DFT results

According to ωB97M-V/SMD//B3LYP-D4, the MoO2(OH)-NHMoO2OH cluster (model of an oxidised molybdenum nitride surface) at the second transition state of aqueous Mo-N cleavage by HF (3 further explicit waters, etchant at 1 mol/L, a path on which the metal first binds the new group; at this point: Mo-N breaks) has a Mo(central)–N(leaving) Wiberg index of 0.07, an intrinsic atomic orbital partial charge on the central molybdenum atom of 1.92 e and a leaving-nitrogen IAO charge of -0.91 e.